Calculated properties

transition-state theory on rev-vdW-DF2//r2SCAN+rVV10 run on methyl-functionalized amorphous SiO2 (model of SiOCH) with 2.8 Si-CH3/nm² and 1.4 OH/nm², reaction OH* + imidazole → N2C3H3* + H2O, 1.45 nm² slab cell, gas phase at 10 Pa (remark: not checked against measurements; one patch of a glass that a learned potential made; the slab may have a lower form) finished: Arrhenius activation energy for product desorption into the gas phase at 250 °C = 0.38 eV, decadic logarithm of the rate constant for release of the gaseous product from the surface in s⁻¹ at 250 °C = 11.4
transition-state theory on HSE06-D3(BJ)//r2SCAN+rVV10 run on amorphous Si3N4 film surface with NH2 and NH site densities of 4.3 and 4.3 nm⁻², respectively, reaction N-H* + MoO2(acac)2 → N-MoO2(acac)* + Hacac (MoO2(acac)2 = bis(acetylacetonato)dioxomolybdenum), 2.33 nm² slab cell, gas phase at 10 Pa (remark: not checked against measurements; its edge-sharing tetrahedra may be unusually reactive; one patch of a glass that a learned potential made; the slab has a lower form) finished: Arrhenius activation energy for product desorption into the gas phase at 250 °C = 0.56 eV, decadic logarithm of the rate constant for release of the gaseous product from the surface in s⁻¹ at 250 °C = 12.9
transition-state theory on optB88-vdW//r2SCAN+rVV10 run on amorphous HfO2 with 6.7 OH per nm², reaction [C2H5S]* + HfCl4 → Cl* + [C2H5S]HfCl3 at a full inhibitor layer of ethanethiol (bound by EtSH + OH* → C2H5S* + H2O; 3.3 per nm²), less one molecule per cell,, 1.19 nm² cell, gas at 10 Pa (remark: not checked against measurements; in the adsorbed product the ligand only bridges to the surface; one patch of a glass that a learned potential made; with estimated vibrations) finished: Arrhenius activation energy for product desorption into the gas phase at 250 °C = 1.61 eV, decadic logarithm of the rate constant for release of the gaseous product from the surface in s⁻¹ at 250 °C = 4.5
transition-state theory on HSE06-D3(BJ)//r2SCAN+rVV10 run on amorphous Al2O3 surface with an OH density of 7.2 nm⁻², reaction O-H* + Hf(OiPr)4 → O-Hf(OiPr)3* + iPrOH (Hf(OiPr)4 = tetraisopropoxohafnium), 2.22 nm² slab cell, gas phase at 10 Pa (remark: not checked against measurements; an upper limit; one patch of a glass that a learned potential made; the slab has a lower form) finished: Arrhenius activation energy for product desorption into the gas phase at 250 °C = 0.59 eV, decadic logarithm of the rate constant for release of the gaseous product from the surface in s⁻¹ at 250 °C = 12.3